Computed values

compound & case & method & remark & result \\
\hline
amorphous SiO2 with 4.1 OH per nm², carrying the product of O-H* + Ru(EtCp)(dmpd) → O-Ru(EtCp)* + Hdmpd & reaction Ru(EtCp)* + H2 → RuH* + EtCpH, lateral cell area: 1.45 nm² & optB88-vdW//r2SCAN+rVV10 & not checked against measurements; one patch of a glass that a learned potential made; the precursor's own reaction is doubtful; the reference surface isn't in its lowest form; the reference surface relaxed to a lower form; the saddle may be that of another motion; the slab has a lower form & reaction barrier from the adsorbed state 1.42 eV; ETS relative to the separated reactants 1.07 eV \\
otherwise H-covered Si(001)-2×1 & reaction Ge2H6(g) → GeH3* + GeH3* (dissociative adsorption) at neighbouring atoms of two dimers in one row (bare Si and bare Si), 2.36 nm² cell & r2SCAN+rVV10 & this method missed its lab check on barriers; a lower path may exist & energy barrier measured from the adsorbed state 0.50 eV; ETS relative to separated reactants 0.07 eV; activation energy of the reverse reaction 2.80 eV; energetic span of the reaction path (largest rise from any state to a later one) 0.50 eV \\
amorphous Si3N4 with 4.3 NH2 and 4.3 NH per nm² & reaction N-H* + EtI → N-C2H5* + HI (EtI = iodoethane), 1.16 nm² cell & ωB97M-V//r2SCAN+rVV10 & r2SCAN+rVV10 missed its lab check on barriers; its edge-sharing tetrahedra may be unusually reactive; one patch of a glass that a learned potential made; the slab has a lower form & reaction barrier from the adsorbed state 1.48 eV; ETS relative to the separated reactants 0.85 eV \\
Cl-covered Si(001)-2×1 & reaction GeH4(g) + Cl* → GeH3* + HCl(g) (exchange with a surface group; the two bonds swap partners) at a surface Ge atom next to Ge, 2.36 nm² slab cell & rev-vdW-DF2//r2SCAN+rVV10 & not checked against measurements & energy barrier measured from the adsorbed state 1.39 eV; ETS relative to separated reactants 1.26 eV; backward barrier from the adsorbed products 1.04 eV \\
bare Ru(10-10) & etch step HCl(g) → Cl (on 2 Ru) + H (on 3 Ru) (HCl breaking its H-Cl bond), 0.92 nm² cell & r2SCAN+rVV10 & not checked against measurements; no saddle was found; r2SCAN+rVV10's magnetism here may be an artefact & forward activation energy, relative to the initial state (IS) 0.00 eV \\
amorphous HfO2 with 6.7 OH per nm² & reaction O-HfCl3* + H2O → O-HfCl2(OH)* + HCl (co-reactant's ligand exchange; following O-H* + HfCl4 → O-HfCl3* + HCl; the grafted Hf is bonded to one O and one OH of the surface), 1.19 nm² cell & HSE06-D3(BJ)//r2SCAN+rVV10 & r2SCAN+rVV10 missed its lab check on barriers; one patch of a glass that a learned potential made; the barrier may be largely the molecule's release from another site & energy barrier measured from the adsorbed state 0.92 eV; ETS relative to separated reactants 0.07 eV; reverse barrier from an intermediate 0.21 eV; overall energy barrier including desorption (largest rise from any state to a later one) 1.33 eV \\
bare tungsten(110) & reaction [CH3O3S]* + Hf(NMe2)4 → NMe2* + [CH3O3S]Hf(NMe2)3* (Hf(NMe2)4 = tetrakis(dimethylamido)hafnium) at a full inhibitor layer of methanesulfonic acid (bound by MeSO3H → CH3SO3* + ½ H2; 6.1 per nm²), less one molecule per cell,, lateral cell area: 1.48 nm² & r2SCAN+rVV10 & not checked against measurements; a lower path may exist; an unconfirmed saddle; its electronic state is in doubt & reaction barrier from the adsorbed state 2.08 eV \\